Simulation summary

Compound; Space group; Case; Method; Remark; Result
cyclo[C(CH2)CHCHCHCH]* + O* → cyclo[C(CH2)CCHCHCH]* + OH* on Pt(111); -; -; harmonic transition-state theory on r²SCAN+rVV10//rev-vdW-DF2; the same calculation in rev-vdW-DF2 missed its lab check on barriers; "log10 of the forward rate coefficient in s⁻¹ per surface site at 200 °C, for unit coverages of the reactants -3.3; log10 of the forward rate coefficient in s⁻¹ per surface site at 300 °C, for unit coverages of the reactants -0.4; log10 of the forward rate coefficient in s⁻¹ per surface site at 400 °C, for unit coverages of the reactants 1.6; common logarithm of the rate constant of the back reaction in s⁻¹ per site, at 300 °C and unit coverages 7.1"
alpha-Al2O3; R-3c; C on Al's site next to Cl on O's site, charge +2, C1 symmetry; HSE06 at r²SCAN's lattice; -; average distance between the defect C atom and 3 neighboring O atoms 1.287 Å
the aqueous cleavage of the Si-Ge bond of Si(GeH3)(OH)2-GeH3 (a cluster model of SiGe) by HF with acetic acid; -; 3 further explicit waters, etchant at 1 mol/L, its parts already together, associative path; PBE0-D3(BJ)/SMD//B3LYP-D4; this method missed its lab check; "reactant-complex free energy at 25 °C, referenced to the free reactants 13.4 kJ/mol; ΔG at 25 °C from the separated reactants to the first transition state (Si–F bond formation with hydrogen transfer) 49.2 kJ/mol; ΔG of the first intermediate (adduct) vs. separated reactants at 25 °C 42.7 kJ/mol; free energy of the second transition state (Si–Ge bond breaking) relative to the isolated reactants at 25 °C 54.9 kJ/mol; G_rel of intermediate 2 after bond scission and attachment of a new group to the center (25 °C, reference: separated reactants) 40.3 kJ/mol; free energy of the third transition state (2 hydrogen transfers) relative to the isolated reactants at 25 °C 40.5 kJ/mol"
hexagonal palladium silicide; -; -; DFT (r2SCAN); not checked against measurements; "total Fermi surface area, summed over both spins 16.4 Å⁻²; ⟨vF⟩ 7.75 ×10⁵ m/s; electronic density of states at the Fermi energy, N(EF) 0.192 states/(eV atom)"
methylated amorphous SiO2 with 2.8 Si-CH3/nm² and 1.4 OH/nm² (model of SiOCH); -; reaction O-H* + Ge2H6 → O-GeH2(GeH3)* + H2, supercell area 1.45 nm², p_gas = 10 Pa; transition-state theory on optB88-vdW//r²SCAN+rVV10; "not checked against measurements; one patch of a glass that a learned potential made; the slab may have a lower form"; lg(k_des/s⁻¹) for gaseous product desorption, T = 250 °C 12.8
O vacancy with added N near the interface of orthorhombic Hf0.5Zr0.5O2(100) on amorphous SiO2; -; 0.7 Å beyond interface 1, inside orthorhombic Hf0.5Zr0.5O2; hybrid DFT (HSE06); "one site in one model; includes a wider rearrangement of the stack; not checked against measurements"; "detachment energy of nitrogen as a free atom, with the charge state staying at +2 1.94 eV; detachment energy of nitrogen as a free atom, with the charge state staying at +1 4.00 eV; binding energy (positive if bound) relative to a free N atom (Fermi level at mid-gap of orthorhombic Hf0.5Zr0.5O2) 2.35 eV"
free-standing (010) slab of antipolar orthorhombic (Pbca) HfO2 with 4 cation layers; -; orientation given in the axes of a 10.0 × 5.2 × 5.0 Å cell, both faces clean; LDA on r²SCAN+rVV10 geometries; "not checked against measurements; it may have no barrier to the lower form; only metastable"; "E_surf (mean of both faces) 2.0 J/m²; relative energy ΔE referenced to monoclinic P21/c bulk 811.9 meV per cation; vacuum-level difference ΔE_vac between the two sides (absolute value) 0.00 eV"
gas-phase DEA channel PH2(CF3) + e⁻ → PH2 + CF3⁻; -; -; ωB97M-V//ωB97X-D3(BJ); not checked against measurements; thermodynamic threshold energy at 0 K 1.33 eV
vapor-phase ion-pair formation reaction [LiBr]2 + e⁻ → [LiBr]⁺ + [LiBr]⁻ + e⁻; -; -; PBE0-D3(BJ)//ωB97X-D3(BJ); not checked against measurements; thermodynamic threshold energy at 0 K 10.34 eV
TiN(111), with a full layer of O in the places of the next N, after adsorbing 12.9 F per nm²; -; removal of one surface atom as TiF2(g), simulation cell with a 0.93 nm² cross-section parallel to the surface; rev-vdW-DF2//r²SCAN+rVV10; "not checked against measurements; a rebuilt layer, which a real surface needn't reach; an upper bound"; minimum removal energy over the sites sampled, any ligands coming from the surface 5.84 eV
the aqueous equilibrium [Ni(H2O)6]²⁺ + C5H7NO4²⁻ ⇌ [Ni(C5H7NO4)(H2O)3] + 3 H2O; -; ligand, in any protonation state: L-glutamate; ωB97M-V/SMD//B3LYP-D4 with 12 explicit outer waters; "this method missed its lab check; the method's mean absolute error on like measurements is 1.8 log units"; "log10 of the stability constant at 25 °C 9.5; standard free energy of reaction (ΔG°_r, 25 °C) -54.4 kJ/mol"
O at the asymmetric 61.9° grain boundary (1 -5 5)/(-7 -1 1) (Σ17) in fluorite CoSi2; -; lowest-energy configuration from the search, coverage 3.96 nm⁻²; DFT (r2SCAN); "not checked against measurements; the solute changed the boundary's structure; a lower structure may exist"; total segregation energy divided by the number of solute atoms (from the most stable site in bulk CoSi2, negative if bound) -1.83 eV
gas-phase dissociation SeH(NHMe)⁺ → Se(NHMe) + H⁺; -; -; ωB97M-V//ωB97X-D3(BJ); not checked against measurements; dissociation energy D_0 8.18 eV
the reaction cyclo[CCH(O)CHCH2CHCH]* + O* → cyclo[CCH(O)CHCHCHCH]* + OH* on Ir(211); -; -; harmonic transition-state theory on rev-vdW-DF2; this method missed its lab check on barriers; "log10 of the forward rate coefficient in s⁻¹ per surface site at 200 °C, for unit coverages of the reactants 0.4; log10 of the forward rate coefficient in s⁻¹ per surface site at 300 °C, for unit coverages of the reactants 2.6; log10 of the forward rate coefficient in s⁻¹ per surface site at 400 °C, for unit coverages of the reactants 4.2; common logarithm of the rate constant of the back reaction in s⁻¹ per site, at 300 °C and unit coverages 0.9"
bare Cu(111); -; "reaction Ru(EtCp)2 → C14H17Ru* + H* (by C-H scission; Ru(EtCp)2 = bis(ethylcyclopentadienyl)ruthenium) at a full inhibitor layer of pyrrole (bound by pyrrole → C4H4N* + ½ H2; 4.0 per nm²), 1.48 nm² cell, gas at 10 Pa"; transition-state theory on r²SCAN+rVV10; "not checked against measurements; a product has no bond to the surface, and might desorb; with estimated vibrations"; log10 of the rate constant of the reverse reaction in s⁻¹ at 250 °C 5.1
tungsten disilicide; #139; W randomly substituted for Si, defect-to-lattice-site ratio 3.2:100, corresponding to 5% of the silicon positions; DFT (PBEsol); -; electronic density of states at the Fermi energy, N(EF) 0.23 states/(eV atom)
clean (0001) facet of Co; -; "reaction MoCl5 → MoCl4* + Cl* at a full inhibitor layer of (dimethylamino)trimethylsilane (bound by SiMe3(NMe2) → SiC5H14N* + ½ H2; 2.0 per nm²), less one molecule per cell,, supercell area 1.47 nm², p_gas = 10 Pa"; transition-state theory on r²SCAN+rVV10; "not checked against measurements; with estimated vibrations"; "Arrhenius activation energy for reaction from the adsorbed state (400 °C) 0.11 eV; log10 of the prefactor of the reaction from the adsorbed state in s⁻¹ at 400 °C 13.2; log10 of the forward rate constant from the adsorbed state (s⁻¹) at 400 °C 12.4; log10 of the rate constant of the reverse reaction in s⁻¹ at 400 °C 12.6; log10 of forward reaction events per site per second at 400 °C, disregarding the reverse reaction 4.1"
InGaZnO4 in a low-density amorphous state at 5.24 g/cm³; -; O atom (bonded to 1 In, 1 Ga and 2 Zn at 1.92 to 2.25 Å), no defects, quench #2; r²SCAN with semicore states; "such values missed their lab check; a learned potential made the glass"; ¹⁷O quadrupolar coupling constant C_Q 1.69 MHz
interstitial Cu in amorphous TiSi2O6; -; mean of per-cell minimum-energy sites; HSE06 on r²SCAN geometries; "not checked against measurements; a learned potential made the glass"; trap level Et − Ev (2+/+) 1.54 eV
the (21-33) twin boundary in hcp Zr; -; -; LAK + Landauer transport; "the same calculation in r2SCAN missed its lab check; may depend on the cell's size"; "specific resistance (resistance × area) 2.71 fΩ m²; 1 − T̄ (T̄ = mean electron transmission probability) 57.3 %; specific Landauer conductance (per unit area) 0.2115 ×10¹⁵ S/m²"
gas-phase formation of a rearranged OAc⁺ ion via e⁻ + Ga(OAc)2 → Ga(OAc) + OAc⁺ + 2e⁻; -; -; B2GP-PLYP-D3(BJ)//ωB97X-D3(BJ); not checked against measurements; thermodynamic threshold energy at 0 K 9.96 eV
gas-phase reaction ZrCl3(OCH2CF3) → ZrCl3 + OCH2CF3; -; -; a collision-limit estimate on ωB97M(2)//PBE0-D3(BJ); not checked against measurements; "log10 k∞ (s⁻¹), upper bound, 200 °C -34.6; log10 k∞ (s⁻¹), upper bound, 300 °C -25.1; log10 k∞ (s⁻¹), upper bound, 400 °C -18.5"
the reaction SiHF* → SiF* + H* on Ni-terminated δ-Ni2Si(100) (axes b < a < c); -; -; RPBE//rev-vdW-DF2; not checked against measurements; ΔE_rxn (species adsorbed separately) -0.06 eV
pair of neutral Zr and Lu atoms in vacuum; -; pair energy minus the sum of the isolated-atom energies, lowest state found; scalar-relativistic ωB97M-V; not checked against measurements; interaction energy ΔE_int at 2.4 Å -0.832 eV
(Lu, Ta) co-doped monoclinic ZrO2 (P21/c) with 3.12% Lu and 3.12% Ta on the cation sites; -; σ = 0, single SQS configuration, Zr30LuTaO64; DFT (LDA); not checked against measurements; relative energy with respect to the ferroelectric Pca2_1 phase -38.6 meV per formula unit
H-covered Ge(111); -; "reaction SiCl4(g) + H* → SiCl3* + HCl(g) (exchange with a surface group; the two bonds swap partners) at a surface Ge atom, cell cross-section 1.25 nm² parallel to the surface"; transition-state theory on HSE06-D3(BJ)//r²SCAN+rVV10 with a CCSD(T) cluster correction; not checked against measurements; "log10 of the reaction rate per free site in s⁻¹ from the gas at 1 Torr and 300 °C -17.3; log10 of the reaction rate per free site in s⁻¹ from the gas at 1 Torr and 400 °C -14.3; log10 of the reaction rate per free site in s⁻¹ from the gas at 1 Torr and 500 °C -12.0; lg(k/s⁻¹), adsorbed state → TS, at 300 °C -9.1; lg(k/s⁻¹), adsorbed state → TS, at 400 °C -5.8; lg(k/s⁻¹), adsorbed state → TS, at 500 °C -3.3"
titanium disilicide; #63; titanium–silicon divacancy; r²SCAN + transition-state theory with r²SCAN vibrations; "this method missed its lab check on diffusion in compounds; a lower path may exist"; log10 Dd ∥ a (defect diffusivity in cm²/s, T = 300 °C) -20.8
β-silicon nitride; #176; nitrogen monovacancy neighboring antisite silicon on the nitrogen sublattice (V_N–Si_N), charge +1, spin 1/2, on the N site with 3 Si at a mean 1.73 Å and the N site with 3 Si at a mean 1.74 Å, about C1 symmetry, nucleus: Si with 3 N at 1.73 Å, with the most spin; r²SCAN on HSE06 geometries; the isotropic part lacks core polarization; "isotropic hyperfine interaction with the ²⁹Si nucleus -450 MHz; anisotropic part b of the silicon-29 hyperfine interaction (where A∥ = a + 2b) -34.1 MHz"
uncovered (0001) face of ruthenium; -; "surface Ru atom (bonded to 9 Ru, and to W of the adsorbate; level with the adsorbate-free surface's top heavy atom) beside reacted WOCl4 (split into Cl3OW (on Ru) and Cl (on Ru)), θ = 0.99 nm⁻²"; r²SCAN ΔSCF on r²SCAN+rVV10 geometries; "its lab check passed, but had no case like this; other products may be lower"; "Ru 3d5/2 core-level binding energy relative to EF (calibrated against one experimental peak) 279.70 eV; Ru 3d5/2 chemical shift referenced to the substrate's own Ru 3d5/2 line -0.30 eV; initial-state Ru 3d5/2 chemical shift referenced to the substrate signal -0.34 eV; screening component of the substrate-referenced ruthenium 3d5/2 binding-energy shift 0.04 eV"
O vacancy with added F near the interface of SiO2 on the polar faces of 4H-SiC; -; 0.9 Å inside the amorphous SiO2 layer from interface 1, which it forms with the Si face ((0001)) of 4H-SiC; DFT (r2SCAN); "one site in one model; the same calculation in HSE06 missed its lab check"; (+1/0) charge transition level above the VBM of 4H-SiC 2.33 eV
reactant-side complex (Al(CH3)3 + HOSiH2OSiH2OH → Al(OSiH2OSiH2OH)(CH3)2 + CH4, gas phase); -; "singlet; second reactant: a molecular model of a pair of neighbouring silanols; surface modeled: silica"; ωB97X-D3(BJ); -; "H–C separation for the bond created by the reaction 3.03 Å; bond order (Mayer) of the H–C bond formed on going from reactants to products 0.00"
interstitial O in a stack of monoclinic HfO2(001) between TaC(001) electrodes; -; 2.6 Å from the electrode's outer plane at interface 1, 7.5×10¹³ per cm²; hybrid DFT (HSE06); "one site in one model; the defect moves or rebonds away from this site"; "Bader electron transfer from the defect to the electrode -0.94; net atomic charge of O from Bader analysis -1.28 e"